Q: What does HSE06-D3//r²SCAN+rVV10 give for COS adsorption on Si(100)-2×1 with a single H on each atom of every dimer (coverage 0.85 per nm², reacted: its S on 1 Si, its C on 1 Si, inserted into a surface bond, and in the surface 1 Si-Si bond opened) (remark: not checked against measurements; other products may be lower)?
A: The E_ads for reactive adsorption from the gas phase (negative if exothermic) is -0.44 eV.